DFT results

Compound	Space group	System	Functional	Remark	Result
IrCo₂NiAl₄	R-3m	Ge_Al center (next to 6 Al, 4 Co, 3 Ir and 1 Ni), site fraction 1/16	PBEsol	-	density of states within about 0.4 eV of the Fermi level 0.481 states/eV per atom; spin polarisation near the Fermi level -7.50 %; net spin moment of the cell 4.923 μB; largest spin moment on one atom 0.482 μB
CaMg₆La	P-6m2	Ag_Mg center (site 1 of 2), site fraction 1/36	PBEsol	-	substitution energy -0.3 eV
TaGe2	P6222	(11-20) surface, 6.6 Å film	HSE06	-	density of states within about 0.2 eV of the Fermi level 0.367 states/eV per atom
Sn₃PtS₅Te₃	Cm	V_S× center (site 5 of 5), 24-atom supercell, referenced to the pure elements	MACE-MPA-0 (machine-learned potential)	doubtful: it includes the strain energy of another functional's geometry	formation energy 0.7 eV
CrIr₄	I4/m	(001) surface plane, slab thickness = 7.5 Å	PBEsol+DMFT	-	calculated band gap 0.0 eV
La2Cr2C3	C2/m	neutral La vacancy, 28-atom cell, from the pure elements	PBEsol	-	formation energy 2.7 eV
ScAg₃Al₂	P6₃/mmc	Nb_Sc center, site fraction 1/6	r2SCAN	-	density of states within about 0.4 eV of the Fermi level 0.420 states/eV per atom
Tl2SeBr6	I4/m	(101) surface, 5.9 Å film	LDA	doubtful: it includes the strain energy of another functional's geometry	surface energy 0.1 J/m²
BeZn₂Hg₂Te₅	Pm	-	r²SCAN-L	-	mean electron effective mass 0.07 electron masses
Ca₂Pd₂Bi	C2/c	(010) surface plane, slab thickness = 11.3 Å	BLYP	doubtful: it includes the strain energy of another functional's geometry	surface energy 0.4 J/m²
TaNb₃V₂C₃	P3m1	v_V× center (site 1 of 2), 36-atom host supercell	r2SCAN	-	density of states within about 0.4 eV of the Fermi level 0.495 states/eV per atom
ScGeSe	P4/nmm	Seᵢ× center, 24-atom host supercell	MS-B86bl	-	density of states within about 0.4 eV of the Fermi level 0.210 states/eV per atom